Calculations on gaseous SiH2FBr (name: bromofluorosilane) with B2GP-PLYP-D3(BJ)//ωB97X-D3(BJ) (remark: not checked against measurements) yield an EA_adiab of 0.05 eV and an E(neutral) − E(anion) at the anion's equilibrium geometry of 2.35 eV.